DFT results

α-cristobalite SiO2(101) with 4.9 F per nm², etch step (*O)SiF3 + CH3F(g) → *OCH3 + SiF4(g) (CH3F breaking the last Si-O back bond; once the site has reacted with 2 HF), 1.63 nm² cell by rev-vdW-DF2//r²SCAN+rVV10 (remark: r2SCAN+rVV10 missed its lab check on barriers) -> activation energy from the adsorbed state 2.79 eV, apparent activation barrier relative to the separated reactants 2.42 eV, reverse barrier from the adsorbed products 2.89 eV, overall barrier height with desorption, max(E_j − E_i) for state j after state i 2.79 eV
Si(111) capped by a monolayer of F, one on each topmost Si, etch step (*Si)3Si• + CF4(g) → (*Si)3SiF + CF3(g) (the dangling bond taking F from CF4), 1.15 nm² cell by r²SCAN+rVV10 (remark: this method missed its lab check on barriers; semilocal DFT tends to lower or remove radicals' barriers) -> activation energy from the adsorbed state 1.14 eV, apparent activation barrier relative to the separated reactants 0.96 eV, reverse barrier from the adsorbed products 1.35 eV, overall barrier height with desorption, max(E_j − E_i) for state j after state i 1.14 eV
Cl-terminated Si(001)-(2×1) with one subsurface Ge atom directly below the reaction site, reaction H2(g) + Cl* → H* + HCl(g) (exchange with a surface group; the two bonds swap partners) at a surface Si atom, 2.36 nm² cell by rev-vdW-DF2//r²SCAN+rVV10 (remark: not checked against measurements) -> activation energy from the adsorbed state 1.97 eV, relative energy of the transition state (zero = separated reactants) 1.93 eV, reverse barrier from the adsorbed products 1.29 eV
β-Si3N4(0001) surface with 6.0 NH2 groups and 6.0 NH groups per nm², etch step (*N)2(*NH)SiH + H2O(g) → (*N)2SiH(OH)···*NH2 (H2O adding across the Si-N back bond (to *NH)), 1.50 nm² cell by rev-vdW-DF2//r²SCAN+rVV10 (remark: r2SCAN+rVV10 missed its lab check on barriers) -> activation energy from the adsorbed state 1.49 eV, transition state energy E_TS referenced to the free reactants 1.10 eV, E_a (reverse) 0.63 eV
amorphous Al2O3 slab terminated by 7.2 F per nm², reaction F* + RuO4 → RuO4F* (bound by one of its O in the place of that F), 1.11 nm² cell by optB88-vdW//r²SCAN+rVV10 (remark: r2SCAN+rVV10 missed its lab check on barriers; one patch of a glass that a learned potential made; the slab has a lower form) -> activation barrier from the adsorbed state 1.05 eV, ΔE_TS (vs. separated reactants) 0.15 eV